{"formula": "Sr5Sb2OTe", "sg": "P4/mmm", "xc": "r2SCAN", "cell volume per atom [Å³/atom]": 33}
{"formula": "trigonal Ti2N2S", "sg": "P-3m1, no. 164", "xc": "HSE06", "remark": "doubtful: it includes the strain energy of another functional's geometry", "formation energy per atom [eV atom⁻¹]": -1.5}
{"formula": "orthorhombic Cs3RbCl4", "sg": "Cmmm, no. 65", "xc": "HSE06+BSE", "binding energy of the first direct exciton [eV]": 1.042, "lowest bright exciton energy [eV]": 5.085, "index of refraction n at a wavelength of 589 nm accounting for electron-hole attraction": 1.704}
{"formula": "cubic Zr3VO", "sg": "Pm-3m, no. 221", "xc": "PET-OMat-S (machine-learned potential)", "softest optical mode frequency at q = 0 (negative if unstable) [cm-1]": 142.9}
{"formula": "orthorhombic La2YC3O9F3", "sg": "Amm2, no. 38", "xc": "r2SCAN+D3(BJ)-ATM", "formation energy per atom [eV atom⁻¹]": -2.9}
{"formula": "orthorhombic MgCuO2", "sg": "Cmme, no. 67", "xc": "SevenNet-0 (machine-learned potential)", "softest optical mode frequency at q = 0 (negative if unstable) [cm-1]": 111.8}
{"formula": "tetragonal LaAuN", "sg": "P4/nmm, no. 129", "xc": "HSE06", "formation energy per atom [eV atom⁻¹]": -0.9}
{"formula": "rhombohedral CAsO3", "sg": "R-3m, no. 166", "xc": "LDA", "harmonic mean of the directional hole effective masses [m0]": 0.616}
{"formula": "monoclinic Sb4Te4SeS", "sg": "P2/m, no. 10", "xc": "r2SCAN+rVV10", "average of the 6 shortest interatomic distances from the Sb site [Å]": 2.970}
{"formula": "rhombohedral BaMgAg2", "sg": "R-3m, no. 166", "xc": "HSE03", "bulk modulus B [GPa]": 31}
{"formula": "In4NP2As", "sg": "R3m", "case": "at 6 GPa", "xc": "HSE06", "density of states within about 0.2 eV of the Fermi energy [states/eV per atom]": 0.041}
{"formula": "Zr3Mg", "sg": "Pmmm", "xc": "r2SCAN-L", "remark": "doubtful", "mean Fermi speed [10⁵ m/s]": 2.198}